Simulation summary

When Pb2NiNpO8 (Cmmm, orthorhombic) is calculated with DFT-HSE06, the calculated band gap is 2.48 eV.
We ran r2SCAN+rVV10 on Rb2TlTaSe4 (I-42m, tetragonal) and found that its field gradient Vzz (Ta) is -10.3 ×10²¹ V/m², its field gradient's asymmetry (Ta) is 0.00, its quadrupole coupling size (Ta) is 790 MHz, its highest NQR line (Ta) is 169 MHz, its field gradient Vzz (Se) is 6.08 ×10²¹ V/m² and its field gradient's asymmetry (Se) is 0.07.